Calculated properties

Within DFT-PBEsol, Nb4SiC2P (P-6m2) is found to have a formation energy of -0.8 eV per atom.
Zn2Cd2Se3Te (Pm) was studied in DFT-PBEsol, where its formation energy equals -0.5 eV per atom.
Within MS0, PtZnAg<sub>2</sub> (No. 99) is found to have a formation energy of -0.2 eV per atom.
Li3SeO4F (P-43m) was studied in DFT-r2SCAN, where its formation energy equals -1.8 eV per atom.
Zr2TiAg (P4/mmm) was studied in PET-MAD-S 1.6 (machine-learned potential) (remark: doubtful: it relaxed to a cell whose proportions differ from the given one's by over 8%), where its formation energy equals 0.0 eV per atom.
Within r2SCAN+SOC, Sr4P3N (Cm) is found to have a formation energy of -0.9 eV per atom.
Within MACE-MPA-0 (machine-learned potential), ordered Hf<sub>1.5</sub>Ti<sub>0.5</sub>CN (No. 99) is found to have a formation energy of -1.4 eV per atom.
Within DFT-PBEsol, BaSr<sub>2</sub>SnO (No. 123) is found to have a formation energy of -1.5 eV per atom.
Within MACE-MPA-0 (machine-learned potential), GeTe<sub>2</sub> (No. 60) is found to have a formation energy of 0.0 eV per atom.
Mg<sub>3</sub>Sr<sub>3</sub>As<sub>4</sub>P<sub>2</sub> (No. 189) was studied in DFT (LDA) (remark: doubtful: it includes the strain energy of another functional's geometry), where its formation energy equals -0.8 eV per atom.
MoGaOI4 (C2) was studied in r2SCAN+rVV10 (remark: doubtful: it includes the strain energy of another functional's geometry), where its formation energy equals -0.9 eV per atom.
Ga<sub>2</sub>BAlN<sub>3</sub>P (No. 6) was studied in SevenNet-l3i5 (machine-learned potential), where its formation energy equals -0.6 eV per atom.